DFT results

NaRu2O4 (P-1) was studied in r2SCAN+rVV10, where its density equals 5.75 g/cm³ and its cohesive energy equals 4.98 eV/atom.

Sc2AlCrO6 (R3, rhombohedral) was studied in r2SCAN+U, where its density equals 4.32 g/cm³ and its energy above competing phases equals 53 meV/atom.

Within PBE, Lu4Ir7Ge4B2 (I4/mmm, tetragonal) is found to have a density of 14.01 g/cm³, an energy above competing phases of 107 meV/atom, a cohesive energy of 6.31 eV/atom and a states at Fermi level of 0.39 per eV per atom.

Within r2SCAN+U, K2CoPdF6 (R-3, rhombohedral) is found to have a density of 4.13 g/cm³.